Formula, Space group, Method, Remark, Result
"tetragonal SnO2(100) with a rhombohedral AgInO2(01-12) overlayer, coincidence cell 3", -, r²SCAN+rVV10 with HSE06 band edges, -, valence band step from SnO2 to AgInO2 1.67 eV; conduction band step from SnO2 to AgInO2 0.439 eV
orthorhombic K2PtS2(011) with a hexagonal GaN(10-10) overlayer, -, r²SCAN+rVV10 with HSE06 band edges, -, valence band step from K2PtS2 to GaN -0.551 eV; conduction band step from K2PtS2 to GaN 0.244 eV
C2/c Bi2Ti4O11(100) on P4/nmm CaHCl(001), -, r²SCAN+rVV10 with HSE06 band edges, -, valence band step from CaHCl to Bi2Ti4O11 -0.686 eV; conduction band step from CaHCl to Bi2Ti4O11 -2.05 eV
"Cmcm ZrSi(010) on Fm-3m ZrO2(111), fit 2", -, r²SCAN+rVV10 with HSE06 band edges, this method failed a lab check: a barrier's change between two metals on one substrate, n-type barrier height 1.20 eV; p-type barrier height 3.79 eV
bixbyite Gd2O3(110) grown on tetragonal CsN3(112), -, r²SCAN+rVV10, -, interface separation energy 0.680 J/m²; d_min (film–substrate) 2.50 angstrom; interfacial dipole 0.889 eV
antimony in nickel at 600 K, -, DFT (r2SCAN), -, free energy change per solute atom on segregation from the bulk to grain boundaries -0.712 eV; lowest site segregation energy ΔE_seg -0.977 eV; solute-induced volume change ΔV per solute atom 8.54 Å³
Cmcm BaPd(010) on P213 RuSi(110), -, r²SCAN+rVV10, this method failed a lab check: work of separation, interface separation energy 2.07 J/m²
"interface of Ag0.5Na0.5NbO3 with NaNb0.25Ta0.75O3, pseudomorphic on SrTiO3(001)", -, a dielectric-dependent hybrid + SOC, this method failed a lab check: barrier for electrons, conduction band step from Ag0.5Na0.5NbO3 to NaNb0.25Ta0.75O3 0.590 eV
P41212 MgAs4(100) on I-42d AgAlS2(110), -, r²SCAN+rVV10, -, interface separation energy 0.670 J/m²; d_min (film–substrate) 2.36 angstrom; interfacial dipole -0.499 eV
cubic Si(110) with a cubic Ag2O(110) overlayer, -, r²SCAN+rVV10 with HSE06 band edges, -, valence band step from Si to Ag2O -0.579 eV; conduction band step from Si to Ag2O -0.664 eV
GaAs(001) with a Be overlayer, -, DFT (r2SCAN), -, interfacial energy per unit area (γ_int) 1.60 J/m²
SrCa, P-6m2, DFT (r2SCAN), -, compression modulus 14 GPa